| Crystal | Space group | System | Method | Remark | Result | observed |
|---|---|---|---|---|---|---|
| Zr3CN | R3c | - | PBEsol | - | a 5.656 Å; lattice constant c 15.80 Å; mass per unit volume 6.820 g cm⁻³; mean distance to the closest neighbouring atom 2.264 Å; shortest Zr–X distance (X in the first shell) 2.259 Å; maximum distance from Zr to its first-shell neighbors 2.314 Å | - |
| Ga4Br7 | R-3m | (0001)-plane biaxial strain: +1.5% | HSE06@PBE | - | calculated smallest direct gap 2.822 eV | - |
| calcium metavanadate | C2/m | +0.5% [001] uniaxial strain | PBE | - | calculated energy band gap 2.80 eV | - |
| HfZrSe4 | P-4m2 | - | PBEsol | doubtful | min. optical phonon freq. at Γ (imag. as negative) -62.73 1/cm | - |
| ScH2F | P4/mmm | - | r²SCAN | - | min. optical phonon freq. at Γ (imag. as negative) -125.1 1/cm | - |
| Ge5Si | P-3m1 | - | PBEsol | - | Debye temperature from elastic wave velocities 384.0 K | - |
| TiNbAl6 | Cmmm | -1.5% [100] uniaxial strain | PET-OMat-S (machine-learned potential) | - | E_strain 2.913 meV per atom; uniaxial stress (tension positive) -4.018 GPa | - |
| Sb2Te3 | - | sheet, -1% biaxial strain in its plane | HSE06@PBE | - | valence band maximum below the vacuum level 5.06 eV | - |
| Li9Ge4 | P63/mmc | under +3.38% shear between [1-100] and [11-20] | PBE | - | density of states N(E) averaged over approximately E_F ± 0.4 eV 0.206 states/eV per atom; E_strain 1.522 meV per atom; shear stress 0.975 GPa | - |
| zinc-blende AlAs | F-43m | -4.5% biaxial strain in the (110) plane | PBEsol | - | E_strain 43.63 meV per atom; mean in-plane stress (negative in compression) -6.801 GPa | - |
| rock-salt lanthanum arsenide | - | - | SevenNet-0 (machine-learned potential) | - | compression modulus 63 GPa | bulk modulus = 92 GPa |
| W3Mo2N5 | Amm2 | (100)-plane biaxial strain: +1.6% | optB86b-vdW | - | density of states N(E) averaged over approximately E_F ± 0.2 eV 0.535 states/eV per atom | - |